First-principles data

Zr8SeS3 (Imm2); GFN1-xTB (tight binding) (remark: doubtful: it includes the strain energy of another functional's geometry); alloy formation enthalpy from the P63/mmc parent compounds Zr2S and Zr2Se: -7.920 meV atom⁻¹